Simulation summary

Crystal	Symmetry	System	Functional	Remark	Result
Ni₂Pd₃Ru₄	No. 71	-	GGA-PBEsol	-	DOS near EF (about ±0.2 eV) 1.263 states/eV per atom
HfN₄Sc₃	No. 65	-	GGA-PBEsol	-	DOS near EF (about ±0.2 eV) 0.140 states/eV per atom
CoFe₄Ga₅	No. 123	+1% biaxial strain parallel to (001)	BEEF-vdW	-	DOS near EF (about ±0.2 eV) 0.976 states/eV per atom; DOS spin polarization near EF -68.19 %; maximum local spin moment 0.803 Bohr magnetons
Fe₃Ni	No. 10	-	BEEF-vdW	-	DOS near EF (about ±0.2 eV) 0.845 states/eV per atom; average vF 3.002 10⁵ m/s; DOS spin polarization near EF -64.08 %; maximum local spin moment 2.605 Bohr magnetons
RhPd5	Cmmm	-	r2SCAN meta-GGA	-	DOS near EF (about ±0.2 eV) 1.953 states/eV per atom; Voigt–Reuss–Hill shear modulus 54.69 GPa; E_VRH 150.3 GPa; VRH Poisson's ratio 0.374; polycrystalline longitudinal sound velocity 4.774 km/s; speed of sound (shear waves, polycrystal) 2.140 km/s
Hf₂PtS₄Te₂	No. 156	-	rev-vdW-DF2	-	DOS near EF (about ±0.2 eV) 0.212 states/eV per atom
Al₄CoCu	No. 12	-	BEEF-vdW	-	DOS near EF (about ±0.2 eV) 0.331 states/eV per atom
Al₂Hf₂Ir₂MnNi	No. 115	at the lattice parameters of Ti₂MnIr₂NiAl₂	GGA-PBEsol	-	DOS near EF (about ±0.2 eV) 0.463 states/eV per atom; Voigt–Reuss–Hill shear modulus 108.7 GPa; E_VRH 291.9 GPa; stiffness matrix element C11 472.8 GPa; stiffness matrix element C12 195.7 GPa; stiffness matrix element C13 261.4 GPa
Ba₂OsP₂	No. 139	under 4 GPa pressure	TM	-	DOS near EF (about ±0.2 eV) 0.407 states/eV per atom; DOS spin polarization near EF -44.75 %; maximum local spin moment 0.300 Bohr magnetons
Al₄Cu₃GeLa₂	No. 115	-	HSEsol+SOC	-	DOS near EF (about ±0.2 eV) 0.317 states/eV per atom
AuIn₂Pd₂	No. 107	at the lattice parameters of AuCu₂In₂	optB88-vdW	-	DOS near EF (about ±0.2 eV) 0.409 states/eV per atom
HfPtSe₂Te₂	No. 164	-	DFT-LDA	-	DOS near EF (about ±0.2 eV) 0.219 states/eV per atom
NiPd₂Ta	No. 139	-	GGA-PBEsol	-	DOS near EF (about ±0.2 eV) 0.389 states/eV per atom; average vF 4.642 10⁵ m/s; Voigt–Reuss–Hill shear modulus 103.6 GPa; E_VRH 271.9 GPa; stiffness matrix element C11 326.2 GPa; stiffness matrix element C12 216.8 GPa
Pu	No. 225	-	r2SCAN meta-GGA	not the ground state	DOS near EF (about ±0.2 eV) 4.055 states/eV per atom; average vF 1.813 10⁵ m/s; DOS spin polarization near EF 77.71 %; maximum local spin moment 5.616 Bohr magnetons
Nb2Co2Al	Immm	-	vdW-DF3-opt1	-	DOS near EF (about ±0.2 eV) 1.023 states/eV per atom
Hf3Zr3PtSb2	P-62m	-	r2SCAN meta-GGA	-	DOS near EF (about ±0.2 eV) 0.558 states/eV per atom
Nb₂Pt	No. 129	-	DFT-LDA	-	DOS near EF (about ±0.2 eV) 0.847 states/eV per atom
ordered BaSi₀.₂₅Ge₀.₇₅	No. 8	-0.8% strain applied along the [010] axis	rev-vdW-DF2	-	DOS near EF (about ±0.2 eV) 0.352 states/eV per atom
Ag₈TaZr	No. 65	-	GGA-PBEsol	-	DOS near EF (about ±0.2 eV) 0.607 states/eV per atom
CoNi₂PtSi₄	No. 107	-1.2% biaxial strain parallel to (001)	r2SCAN meta-GGA	-	DOS near EF (about ±0.2 eV) 0.293 states/eV per atom; strain energy per atom 3.496 meV/atom; ⟨σ∥⟩ (tension positive) -4.088 GPa
Al₄Cr₃Fe	No. 123	-	mBEEF	not the ground state	DOS near EF (about ±0.2 eV) 0.504 states/eV per atom; DOS spin polarization near EF -63.89 %; maximum local spin moment 2.821 Bohr magnetons
AgAuIn₂Pd₂	No. 156	+3% biaxial strain parallel to (0001)	rSCAN	-	DOS near EF (about ±0.2 eV) 0.360 states/eV per atom
C₂PbSnV₄	No. 187	-	DFT-LDA	doubtful: the average over energy may be far from the value at the Fermi level itself, and can even change the other way	DOS near EF (about ±0.2 eV) 0.675 states/eV per atom
In₃PtSn₂Sr₃	No. 189	+0.5% strain applied along the [0001] axis	GGA-PBEsol	-	DOS near EF (about ±0.2 eV) 0.380 states/eV per atom; strain energy per atom 0.162 meV/atom; applied uniaxial stress (σ > 0 for tension) 0.376 GPa
La₃MgRu	No. 221	+0.5% biaxial strain parallel to (001)	r2SCAN meta-GGA	-	DOS near EF (about ±0.2 eV) 0.908 states/eV per atom; strain energy per atom 0.377 meV/atom; ⟨σ∥⟩ (tension positive) 0.411 GPa
AgLiNi₂Sc₄	No. 166	-	HSE06 hybrid DFT	-	DOS near EF (about ±0.2 eV) 0.579 states/eV per atom
Pd2Se3	R-3m	-	rVV10	-	DOS near EF (about ±0.2 eV) 0.563 states/eV per atom; Voigt–Reuss–Hill shear modulus 24.54 GPa; E_VRH 66.09 GPa; stiffness matrix element C11 109.9 GPa; stiffness matrix element C12 61.50 GPa; stiffness matrix element C13 56.40 GPa
As₃In₄N	No. 156	+3% strain applied along the [0001] axis	r2SCAN meta-GGA	-	DOS near EF (about ±0.2 eV) 0.098 states/eV per atom; strain energy per atom 7.612 meV/atom; applied uniaxial stress (σ > 0 for tension) 3.206 GPa
Cr₃Fe₃Ge₂	No. 155	-	PBEsol+SOC	-	DOS near EF (about ±0.2 eV) 1.188 states/eV per atom; maximum local spin moment 0.959 Bohr magnetons; max. abs. orbital moment on a single atom 0.023 Bohr magnetons
AuGaPdPt	No. 99	-	DFT-LDA	-	DOS near EF (about ±0.2 eV) 0.291 states/eV per atom; average vF 8.377 10⁵ m/s
ordered Ge₀.₅Si₃.₅C	No. 44	-	r2SCAN meta-GGA	-	DOS near EF (about ±0.2 eV) 0.051 states/eV per atom
BaSn	No. 123	-	DFT-LDA	doubtful	DOS near EF (about ±0.2 eV) 0.516 states/eV per atom; average vF 7.301 10⁵ m/s